First-principles data

Q: What does DFT-HSE06 give for O-site C with added H close to the a-HfO2/a-InGaZnO4 interface (within non-crystalline InGaZnO4, 1.0 Å from interface no. 2) (remark: one site in one model; the passivant doesn't stay bonded at the defect)?
A: The net spin polarization N↑ − N↓ in charge state +4 is 1 μ_B and the peak single-atom spin from Hirshfeld population analysis, on C, in the +4 charge state is 0.34 μ_B.

Task: estimate the DFT-HSE06 result for interstitial Si near the interface of HfO2/SiO2 on Si(001) (2.5 Å into the amorphous HfO2 from interface 2, the first interface of SiO2 with HfO2, bonded to 1 Hf + 3 O at charge +2, bonded to 1 Hf + 3 O at charge 0) (remark: one site in one model).
Answer: net spin polarization N↑ − N↓ in charge state +2 0.00 μ_B, d_min of the Si atom (bond to O, q = +2) 1.710 Å and IAO-based partial atomic charge on Si at total charge +2 0.95 e

Task: estimate the DFT-HSE06 result for an O vacancy near the interface of orthorhombic HfO2(100) on amorphous SiO2 (3.0 Å into the orthorhombic HfO2 from interface 1, at a site bonded to 4 Hf) (remark: one site in one model).
Answer: net spin polarization N↑ − N↓ in charge state -1 1 μ_B, shortest Hf–Hf internuclear distance across the vacancy with defect charge q = -1 3.35 Å and peak single-atom spin from Hirshfeld population analysis, on Hf, in the -1 charge state 0.26 μ_B

Q: What does DFT-HSE06 give for Si-site Ge near the boundary between SiO2 and polar-face 4H-SiC (1.1 Å into the amorphous SiO2 from interface 2, the C face, (000-1), of 4H-SiC against SiO2, at a site bonded to 1 C + 3 O) (remark: one site in one model)?
A: The net spin polarization N↑ − N↓ in charge state 0 is 0.00 μ_B, the d_min of the Ge atom (bond to O, q = 0) is 1.720 Å and the IAO-based partial atomic charge on Ge at total charge 0 is 1.49 e.

Task: estimate the DFT-HSE06 result for W_Si in the vicinity of the Si4O5N2/Si(001) interface (1.4 Å deep in the a-Si4O5N2 layer measured from interface 2, bonded to 1 N and 3 O) (remark: one site in one model).
Answer: net spin polarization N↑ − N↓ in charge state +1 1 μ_B, d_min of the W atom (bond to O, q = +1) 1.800 Å, IAO-based partial atomic charge on W at total charge +1 1.75 e and peak single-atom spin from Hirshfeld population analysis, on W, in the +1 charge state 0.75 μ_B

Q: What does HSE06+D3(BJ) give for an O dangling bond (back-bonded to two Hf atoms) with added H near the amorphous HfO2/monolayer WS2 interface (within non-crystalline HfO2, 1.4 Å from interface no. 2) (remark: one site in one model)?
A: The net spin polarization N↑ − N↓ in charge state 0 is 0.00 μ_B.

Q: What does DFT-HSE06 give for a vacant Si site near the boundary between Si3N4 and a Si(111) substrate (depth 4.6 Å in Si (interface 1), site coordinated by 4 Si) (remark: one site in one model)?
A: The net spin polarization N↑ − N↓ in charge state -2 is 0.00 μ_B and the shortest Si–Si internuclear distance across the vacancy with defect charge q = -2 is 2.69 Å.

Q: What does DFT-HSE06 give for oxygen vacancy near the a-La2O3/a-HfO2 interface (d = 4.5 Å from interface 2 into a-La2O3, local coordination 4 × La) (remark: one site in one model)?
A: The net spin polarization N↑ − N↓ in charge state +2 is 0.00 μ_B and the shortest La–La internuclear distance across the vacancy with defect charge q = +2 is 3.94 Å.

Q: What does DFT-HSE06 give for near-interface In_Hf in an a-HfO2/a-In2O3 stack (d = 2.2 Å from interface 1 into a-HfO2, local coordination 6 × O) (remark: one site in one model)?
A: The net spin polarization N↑ − N↓ in charge state +1 is 0.00 μ_B, the d_min of the In atom (bond to O, q = +1) is 2.057 Å and the IAO-based partial atomic charge on In at total charge +1 is 1.17 e.

Q: What does HSE06+D3(BJ) give for an interstitial H defect in the near-interface region of an amorphous HfO2/monolayer MoS2 stack (ML MoS2, d = 0.4 Å from interface 2, coordinated by 1 O for q = +1 and by 1 S for q = -1) (remark: one site in one model)?
A: The net spin polarization N↑ − N↓ in charge state 0 is 1 μ_B, the d_min of the H atom (bond to S, q = 0) is 1.379 Å, the IAO-based partial atomic charge on H at total charge 0 is 0.08 e and the peak single-atom spin from Hirshfeld population analysis, on Mo, in the 0 charge state is 0.69 μ_B.

Q: What does DFT-HSE06 give for near-interface In_Si in an a-SiO2/a-InGaZnO4 stack (d = 2.1 Å from interface 1 into a-SiO2, local coordination 4 × O) (remark: one site in one model)?
A: The net spin polarization N↑ − N↓ in charge state -1 is 0.00 μ_B, the d_min of the In atom (bond to O, q = -1) is 1.968 Å and the IAO-based partial atomic charge on In at total charge -1 is 1.28 e.

Task: estimate the DFT-HSE06 result for O-deficient site (V_O) with 2 H added, close to the a-HfO2/a-Al2O3 interface (within non-crystalline Al2O3, 0.1 Å from interface no. 1) (remark: one site in one model; the passivant doesn't stay bonded at the defect; the defect moves or rebonds away from this site; its depth differs with its charge).
Answer: net spin polarization N↑ − N↓ in charge state +4 0.00 μ_B